Simulation summary

r²SCAN+U predicts that YScCr2O6 in R3, no. 146 has a ratio of bulk modulus to shear modulus of 2.02, a v_l of 7.70 km/s, a transverse speed of sound of 4.20 km/s, an average speed of sound of 4.69 km/s, a Debye temp. of 629 K and a κ_ph,min of 1.8 W/m-K.
r²SCAN predicts that Mg8Ni2Pd in C2/m, no. 12 (remark: metallic, and in good metals electrons carry most of the heat) has a ratio of bulk modulus to shear modulus of 3.31, a v_l of 4.60 km/s, a transverse speed of sound of 2.13 km/s, an average speed of sound of 2.40 km/s, a Debye temp. of 276 K and a κ_ph,min of 0.73 W/m-K.